DFT results

## F on O's site in amorphous Ga-Zn oxide (Ga:Zn = 1:5), at an O site originally bonded to Ga at 1.82 Å, Ga at 1.84 Å, Zn at 1.98 Å, Fermi level at the conduction band minimum, against ½F2 and ½O2
HSE06 (relaxed in HSE06) results
remark: a learned potential made the glass; not checked against measurements; one site in one model; the ion has left its site, so it's more like an interstitial near a neutral vacancy
charged-state formation energy (q = -1): 0.08 eV

## pristine (110) surface of NiAl, reaction RuCp2 → Ru(C5H5)* + C5H5* (RuCp2 = bis(cyclopentadienyl)ruthenium), 0.92 nm² cell
r2SCAN+rVV10 results
remark: this method missed its lab check on barriers; a higher saddle may lie on the way; a lower path may exist; other bonds change too; the saddle covers only part of the step
transition-state energy relative to the adsorbed state: 1.58 eV
E_TS − E(separated reactants): 0.93 eV

## oxygen vacancy in amorphous gallium–zinc oxide (Ga:Zn atomic ratio 2:1), mean over sites
r2SCAN results
remark: a learned potential made the glass; not checked against measurements
minimum one-hop energy barrier for vacancy migration, charge +2: 0.77 eV

## am-InGaZnO4, O atom (bonded to 2 In and 2 Zn; to 1 In, 1 Ga and 1 Zn without the defect; 1.63 Å from the defect) at an O vacancy (charge +2; the missing O was bonded to 3 In and 1 Zn; nearest metals In at 2.1 Å, Zn at 2.2 Å, In at 2.4 Å, In at 2.9 Å and Ga at 3.0 Å)
r2SCAN results
remark: not checked against measurements; a learned potential made the glass; without the cell's charged background, about 0.2 eV higher per unit of positive charge; with the core hole its sign may differ
initial-state chemical shift of the O 1s binding energy from its mean in the defect-free film: 0.29 eV
defect-induced initial-state shift in the O 1s binding energy of the same atom: 0.51 eV

## gaseous Ga(iPr-fmd), iPr-fmd: N,N'-diisopropylformamidinato
ωB97M-V//PBE0-D3(BJ) results
spin multiplicity of the ground state: 1

## CrB-type VB (Cmcm), (011) top surface, current along [100], single crystal with fully diffuse surfaces
r2SCAN + a Boltzmann size-effect model results
remark: not checked against measurements; its bulk resistivity comes from a calculation that missed its lab check
resistivity of a 5 nm wide square wire at 295 K: 55.3 uOhm cm
resistivity of a 10 nm wide square wire at 295 K: 34.3 uOhm cm
resistivity of a 20 nm wide square wire at 295 K: 23.5 uOhm cm

## baddeleyite-type HfO2, hydrogen interstitial paired with substitutional calcium on the hafnium site, charge -1, C1 symmetry
RPBE at r2SCAN's lattice results
d(H–O) at the defect: 1.007 Å
d(H···O) from the defect H to the closest acceptor it faces: 1.67 Å

## pristine α-Al2O3(0001), ordered monolayer of the amine C10H6F17N (R-NH2 → RNH2*, R = 1H,1H,2H,2H-perfluorodecyl), 3.41 molecules per nm², 2 per cell
rev-vdW-DF2 results
number of gauche dihedrals in the tail chains: 0 per cell
mean number of adsorbate–substrate bonds: 1 per molecule
mean N_ads–Al_surf bond length: 2.03 Å

## V_O with added H near the a-SiO2/a-InGaZnO4 interface (model 2), 0.5 Å into the amorphous InGaZnO4 from interface 2
r2SCAN results
remark: one site in one model; the defect moves or rebonds away from this site; a lower structure may be missing; not checked against measurements
energy released on binding a free H atom, with the Fermi level at the conduction-band minimum of amorphous InGaZnO4: 2.32 eV

## SiHI2 adsorbed on Ni/Si-terminated NiSi(111) precovered with 2.6 Si per nm², 1.16 nm² cell
RPBE//rev-vdW-DF2 results
remark: the same calculation in rev-vdW-DF2 missed its lab check on clean surfaces
formation energy referenced to gas-phase HI, SiH4 and H2: -1.54 eV

## the gas-phase reaction NbBr5 → NbBr4 + Br
a collision-limit estimate on ωB97M(2)//PBE0-D3(BJ) results
remark: not checked against measurements
log₁₀ of the upper-bound high-pressure-limit rate coefficient in s⁻¹ at 200 °C: -6.3
log₁₀ of the upper-bound high-pressure-limit rate coefficient in s⁻¹ at 300 °C: -2.3
log₁₀ of the upper-bound high-pressure-limit rate coefficient in s⁻¹ at 400 °C: 0.5

## β-Si3N4, silicon-on-nitrogen antisite defect paired with substitutional hafnium on the silicon site, charge +3, Cs symmetry, local vibrational mode: the highest of 3 found about its light atoms, mainly a stretch of N-Si
r2SCAN results
remark: further local modes may be missing; may lie within the host's longitudinal optical band
harmonic vibrational frequency shift on substituting ³⁰Si for the defect's ²⁸Si: -4.5 cm-1

## Cu vacancy on Al/Cu-terminated D513 Cu2Al3(11-20), ideal cut
r2SCAN results
remark: not checked against measurements; this ideal face wouldn't be stable in equilibrium
Vineyard pre-exponential factor of the jump rate along [001]: 13 THz
magnitude of the imaginary frequency at the saddle point, along [001]: 4.2 THz

## gaseous Mo(NtBu)H⁻, triplet, anion of: (tert-butylimido)hydridomolybdenum
ωB97X-D3(BJ) results
remark: a ground state's spin is unsure
Hirshfeld charge on Mo: -0.18 e
total Hirshfeld charge of the NC(CH₃)₃ imido fragment: -0.53 e
Hirshfeld atomic charge of the terminal H on the Mo centre: -0.28 e
Hirshfeld ρ_s(Mo): 2.08
NtBu spin population (Hirshfeld): -0.09
unpaired spin population on the terminal H of the central Mo from Hirshfeld analysis: 0.01

## W (Im-3m), Ti on W's site at the top of the slip by 1/2[11-1] on (112)
r2SCAN results
Bader charge of Ti at the site nearest the fault plane: 1.23 e
d_min(Ti–X) at the site nearest the fault plane, X = any neighboring atom: 2.727 Å
net atomic charge of Ti from Bader analysis, far from the fault: 1.28 e
distance between Ti and its closest neighboring atom, far from the fault: 2.752 Å
relaxation volume far from the fault: -0.5 Å^3

## H-terminated Si(001)-(2×1) under −3.0% biaxial strain, reaction Si3H8(g) + H* → SiH3* + Si2H6(g) (exchange with a surface group; the molecule's Si atom gives one of its own H atoms to the leaving group, and takes the surface's) at a surface Si atom, 2.22 nm² cell
r2SCAN+rVV10 results
d(Si–Si) at the TS (bond formed): 3.59 Å
distance between Si and H at the transition state, the shorter of two bonds the reaction forms: 1.62 Å
TS bond distance Si-H, longer of the two bonds formed in the reaction: 2.26 Å
transition-state interatomic distance of the Si–Si bond broken in the reaction: 2.83 Å
transition-state interatomic distance of the Si–H bond broken in the reaction, smaller of two values: 1.52 Å
transition-state interatomic distance of the Si–H bond broken in the reaction, larger of two values: 1.66 Å

## adsorbed Mo(PF3) on Si-terminated Mo3Si(110)
RPBE//rev-vdW-DF2 results
remark: the same calculation in rev-vdW-DF2 missed its lab check
E_form using solid Mo and HF, PH3 and H2 gases as references: -0.87 eV

## self-trapped holes (a peroxide at charge +2) in amorphous In-Ga-Zn oxide (In:Ga:Zn = 1:1:2), on atoms within a few Å of an O site at the top of the valence band, originally bonded to Ga at 1.84 Å, Zn at 1.91 Å, Zn at 1.97 Å
HSE06 (relaxed in HSE06) results
remark: a learned potential made the glass; not checked against measurements, and a related check on crystals missed; one site in one model
correlation energy U including structural relaxation: -0.37 eV

## first intermediate in the aqueous cleavage of the Si-Si bond of Si(SiH3)2(OH)-SiH3 (a cluster model of silicon) by water (helped by NH3), 3 further explicit waters, etchant at 1 mol/L, associative path; at this point: adduct
B3LYP-D4/C-PCM results
Si-Si bond distance (bond to the leaving group): 2.352 Å

## isolated system of one neutral beryllium atom and one neutral fluorine atom, lowest electronic state found, relative to the separate atoms
scalar-relativistic r2SCAN results
remark: not checked against measurements
pair potential V(r) at r = 0.6 Å: 69.17 eV
pair potential V(r) at r = 0.7 Å: 35.59 eV
pair potential V(r) at r = 0.8 Å: 16.06 eV
pair potential V(r) at r = 0.9 Å: 5.070 eV
pair potential V(r) at r = 1 Å: -0.962 eV
pair potential V(r) at r = 1.1 Å: -4.137 eV

## H-terminated Si0.5Ge0.5(100)-(2×1) with one H per dimer atom, etch step (*Ge)(*GeH)(*Si)SiH + H2O(g) → (*Ge)(*GeH)SiH(OH) + *SiH (H2O breaking the Si-Si back bond), at the Si that starts bonded to H at 1.49, Si at 2.36, Ge at 2.40 and Ge at 2.45 Å, whose 2.36 Å bond breaks, 1.22 nm² cell
RPBE//r2SCAN+rVV10 results
remark: not checked against measurements; one random arrangement of the alloy
energy of adsorption before reaction (negative = favourable): 0.13 eV
ΔE (separated reactants → product): 0.24 eV
reaction energy from separated reactants to product at the most favorable site found: 0.20 eV

## 4H-SiC, native carbon interstitial paired with substitutional arsenic on the silicon site, 4H polytype, charge 0, spin 1/2, on the hexagonal site of Si, about Cs symmetry, nucleus: Si with 5 C at 1.91 to 2.10 Å, 1.98 Å from the atom with the most spin
HSE06 results
remark: the isotropic part lacks core polarization
isotropic hyperfine constant a(²⁹Si): 13.5 MHz
²⁹Si dipolar hyperfine coupling T (A∥ = a_iso + 2T): 0.50 MHz

## W/a-HfO2/W junction with (110)-oriented electrodes, Hf atom (bonded to 4 O at 1.95 to 2.21 Å and 2 W at 2.87 to 3.38 Å; 2.7 Å into the amorphous HfO2 from the electrode's outer plane) in a stack
r2SCAN ΔSCF results
remark: atoms' shifts narrowly missed their lab check; one small model of the interface; the stack has a lower, rebuilt form; a final state screened by an electron from the metal, up to 1 eV under the poorly screened one; the shift's zero is unsure by a few tenths of an eV; the frozen core made Hf's shifts 21% too large in test molecules
Hf 4f binding energy shift relative to the average in amorphous HfO2 at 3 to 5.5 Å from the metal: -1.18 eV

## wurtzite GaN (P6_3mc, No. 186), vacancy on the nitrogen sublattice, charge +3, atom: N with 4 Ga at 1.87 to 1.99 Å, 3.2 Å from the defect
r2SCAN ΔSCF results
remark: such values missed their lab check
ΔBE(N 1s) vs. defect-free bulk: 1.36 eV
initial-state term of ΔE_B(N 1s) (defective minus perfect crystal): 1.44 eV
ΔE_B(N 1s) due to final-state effects (vs. the pristine host): -0.08 eV

## Ru(0001), with a quarter layer of O in hcp hollows (2×2), Ge atom (in Cl2Ge; bonded to 2 Cl, and to O and Ru of the surface) of reacted GeCl4 (split into Cl2Ge (on O and Ru) and 2 × Cl (on Ru)), coverage 0.99 per nm²
PBEsol ΔSCF on r2SCAN+rVV10 geometries results
remark: its lab check passed, but had no case like this; a 3p hole stands in for the 3d one; other products may be lower
Fermi-referenced Ge 3d5/2 XPS binding energy calibrated to a single measured peak: 30.07 eV

## a C dangling bond (backed by three Si, a C adatom over a second-layer C) near the interface of nitrided SiO2 on the polar faces of 4H-SiC, 0.5 Å into the amorphous SiO2 from interface 1, the Si face, (0001), of 4H-SiC against nitrided SiO2, total charge +1, reaction: C-H + H on an anion → bare C + H2
r2SCAN + harmonic transition-state theory results
remark: one path at one site in one model; the bonds that change differ from those named; an end point may not be fully relaxed; more than one step, with one saddle converged; only H's modes are counted; no tunnelling; the same calculation in HSE06 missed its lab check
H/D KIE for the reverse step at 125 °C: 1.8
H/D KIE for the reverse step at 400 °C: 1.7

## isolated system of one neutral manganese atom and one neutral barium atom, lowest electronic state found
scalar-relativistic r2SCAN results
HOMO energy at 0.3 Å: -3.33 eV
HOMO energy at 0.35 Å: -4.42 eV
HOMO energy at 0.4 Å: -4.79 eV
HOMO energy at 0.45 Å: -3.07 eV
HOMO energy at 0.5 Å: -2.58 eV
HOMO energy at 0.6 Å: -2.46 eV

## polar orthorhombic (space group No. 29) Hf0.5Zr0.5O2 co-substituted with Gd (3.12% of cation sites) and Ga (3.12% of cation sites) plus compensating O-site vacancies (1.56% of O sites), stress-free, one quasi-random Hf15Zr15GdGaO63 cell, uniform polarization reversal with oxygen crossing the cation planes, through Pbcm
LDA results
remark: not checked against measurements
polarization switching barrier: 132.1 meV per formula unit
energy offset of the reversed-polarization state from the starting state, without dopant migration: 5.7 meV per formula unit
switched charge density along c divided by two (P_s): 67.7 μC/cm2

## gaseous NbOF3⁺, doublet, cation of: trifluorooxoniobium
ωB97X-D3(BJ) results
Nb–O interatomic distance: 1.870 Å
Nb–F distance (center to ligand): 1.791 Å
θ_min(F–Nb–F): 107 deg
maximum F-Nb-F angle: 113 deg
F-Nb-O bond angle (min.): 108 deg
largest ∠F–Nb–O: 109 deg

## an interstitial O2 molecule in amorphous In-Zn oxide (In:Zn = 2:1), at a site beside a void where it rests at charge 0 as a triplet O2 molecule, with O bonded to no metal, and O bonded to no metal, Fermi level at the conduction band minimum, against O2 gas
HSE06 (relaxed in HSE06) results
remark: a learned potential made the glass; not checked against measurements, and a related check on crystals missed; without dispersion; one site in one model
charged-state formation energy (q = 0): 0.56 eV
charged-state formation energy (q = -1): -0.08 eV
charged-state formation energy (q = -2): 0.21 eV

## reaction SnH3(CF3)(g) → SnH3(g) + CF3(g)
ωB97M-V//ωB97X-D3(BJ) results
remark: not checked against measurements
BDE(0 K): 2.90 eV

## gaseous Hf(SiH3)(OMe)3⁻, doublet, anion of: trimethoxo(silyl)hafnium
ωB97X-D3(BJ) results
remark: the ion is at best metastable
Hf–Si interatomic distance: 2.788 Å
Hf–O distance (center to ligand): 1.986 Å
θ_min(O–Hf–O): 104 deg
maximum O-Hf-O angle: 129 deg
O-Hf-Si bond angle (min.): 88 deg
largest ∠O–Hf–Si: 150 deg